Calculated properties

MnV2WO8 (Cmmm, #65) by HSE06 hybrid DFT → calculated band gap 0.00 eV
Zr12Ir2Te3Se (P-6, #174) by DFT (PBEsol) → calculated band gap 0.00 eV
Rb2CuAuI4Br2 (Fmmm, #69) by DFT (PBEsol) → calculated band gap 0.36 eV
InAl3Ga2Te3Se3 (Cm, #8) by M08-SO → calculated band gap 3.81 eV